rhombohedral perovskite LaAlO$_{3}$, molybdenum in an interstitial position by r2SCAN with HSE06 band edges (remark: a lower state may be missing; the guest may have taken a host atom's site; an unsure finite-size correction) => zero-phonon line (ZPL) for electron capture at q = +4 2.71 eV, relaxation energy for electron capture in charge state +4 1.42 eV, emission FWHM at room temperature for electron capture in charge state +4 0.69 eV
dissociation of adsorbed N$_{2}$O into adsorbed N$_{2}$ and O on the Rh(111) surface precovered with 1.9 MeCp ligands per nm², supercell area of 1.57 nm² by r2SCAN+rVV10//rev-vdW-DF2 (remark: not checked against measurements; the slab's lower magnetic state isn't used) => reaction energy at infinite separation of the adsorbed species -2.43 eV
a-In–Ga–Zn–O with cation ratio In:Ga:Zn = 3:2:1, O atom (bonded to 1 In and 2 Ga; 2.40 Å from the defect) at an O vacancy holding one H (charge -1; as H on metal; the missing O was bonded to 1 In, 2 Ga and 1 Zn; nearest metals Ga at 1.8 Å, Ga at 2.2 Å, In at 2.5 Å, Ga at 3.0 Å and Zn at 3.2 Å) by HSE06 on r2SCAN geometries (remark: such values missed their lab check; a learned potential made the glass; it may ionize in a larger cell; metals trap two of the electrons, and in HSE06 such forms are almost never as stable as charge +1; includes a lasting rearrangement of the glass) => nuclear quadrupole coupling constant C_Q of ¹⁷O 5.17 MHz
beta-Si3N4 in P63/m, Re on Si's site by DD-RSH-CAM => d$_{min}$(Re–N), q = -3 1.66 Å, off-centre displacement of the Re atom at charge -3 0.87 Å
amorphous In-Zn oxide (In:Zn = 2:1), O atom (bonded to 2 In and 1 Zn; 3.69 Å from the defect) at an O vacancy (charge 0; the missing O was bonded to 3 In; nearest metals In at 1.6 Å, In at 2.0 Å, In at 2.1 Å, Zn at 3.6 Å and Zn at 3.6 Å) by r2SCAN (remark: not checked against measurements; a learned potential made the glass; with the core hole its sign may differ) => O 1s binding energy shift without final-state effects, relative to the O average in the defect-free film -0.38 eV, initial-state contribution to the O 1s binding energy shift, referenced to the same atom with no defect present 0.06 eV
monoclinic HfO$_{2}$ in P2$_{1}$/c, fluorine–lutetium defect pair ($\mathrm{F_{O}}$–$\mathrm{Lu_{Hf}}$), charge +1, spin 1/2, on the O site with 3 Hf at a mean 2.08 Å, about C1 symmetry, nucleus: O with 3 Hf at 2.04 to 2.16 Å, 2.83 Å from the atom with the most spin by r2SCAN on HSE06 geometries => ¹⁷O quadrupole coupling constant -1.02 MHz, net spin within the atom's Voronoi cell 0.049 electrons
monoclinic Ga$_{2}$O$_{3}$, magnesium–sulfur defect pair ($\mathrm{Mg_{Ga}}$–$\mathrm{S_{O}}$), charge +3, at a 6-fold site of Ga and a 3-fold site of O, C1 symmetry, local vibrational mode: the highest of 2, mainly a stretch of O-S by RPBE at r2SCAN's lattice (remark: its lab check passed, but had no case like this; may lie within the host's longitudinal optical band) => ν$_{harm}$ 819 cm^-1
Ir(CH$_{2}$CHCH) on Al/Ir-terminated IrAl(110) with 5.9 preadsorbed Al(CH$_{3}$) per nm², supercell area of 1.02 nm² by rev-vdW-DF2 (remark: the layer rearranges into a higher form than its reference, and a lower one may exist; an adsorbed state may be short-lived) => d(Ir_ads–Al_surf), shortest 2.44 Å, shortest bond from adsorbate Ir to surface Ir 2.82 Å, d(C_ads–Ir_surf), shortest 2.05 Å, longest intra-adsorbate Ir-C bond length 2.21 Å, longest intra-adsorbate C-H bond length 1.10 Å, longest intra-adsorbate C-C bond length 1.44 Å
(0001) surface of α-quartz SiO$_{2}$ bearing 9.7 geminal silanols per nm², with 0.7 HF per nm² added, recoil ejection of SiF(OH) from the surface, SiF(OH) with 2 Si-O bonds to the surface given a translational kick straight out along the normal, its Si starting 3.17 Å under the highest atom, in a 1.44 nm² cell at 0 K by HSE06 on r2SCAN geometries (remark: not checked against measurements) => frozen-geometry removal energy E$_{rem}$ of neutral SiF(OH) 10.83 eV
amorphous InGaZnO4 (cooled at 270 K/ps), Ga atom (bonded to 4 O; 3.77 Å from the defect) at interstitial H (charge +1; as a hydroxyl; nearest metals Zn at 2.6 Å, In at 2.6 Å, In at 2.7 Å, Zn at 2.9 Å and Ga at 3.2 Å) by LAK on r2SCAN geometries (remark: such values missed their lab check; a learned potential made the glass; includes a lasting rearrangement of the glass) => quadrupole interaction constant C_Q of the ⁷¹Ga nucleus -12.8 MHz
DMATMS on bare GaP(110), non-dissociative adsorption, θ = 0.80 nm⁻² by r2SCAN+rVV10 => surface preparation energy (distortion to the adsorption geometry) 0.46 eV, adsorbate strain energy (distortion/interaction analysis) 0.30 eV, E$_{int}$ between the deformed adsorbate and surface -1.87 eV, nonlocal dispersion component of E$_{ads}$ -0.48 eV
isolated slab with 6 metal-atom layers built from bulk P21/c Hf$_{0.5}$Zr$_{0.5}$O$_{2}$ in the (001) orientation, Hf/Zr alternating planes, 2×1 cell, bare surfaces, 1 Mg_Hf and 1 V_O per 53 Å² cell, dopants in the central layers by r2SCAN+rVV10 (remark: not checked against measurements; its sign can depend on which middle layer the dopants took) => doping-induced shift in the vacuum-level offset (high-E$_{vac}$ side minus low-E$_{vac}$ side, as assigned before doping) 0.29 eV